Calculated properties

With optB88-vdW//r²SCAN+rVV10, we obtain for the reaction O-H* + benzaldehyde → O-(benzaldehyde·H)* on methylated amorphous SiO2 (a model of SiOCH), with 2.8 Si-CH3 and 1.4 OH per nm² (1.45 nm² cell) (remark: r2SCAN+rVV10 missed its lab check on barriers; a lower, reacted state exists; one patch of a glass that a learned potential made; the slab may have a lower form) an activation barrier (from the adsorbed state) of 1.47 eV.